Calculated properties

compound & method & maximum site-projected spin moment [μ_B] \\
\hline
huntite-type TmAl$_{3}$B$_{4}$O$_{12}$ & r²SCAN & 1.954 \\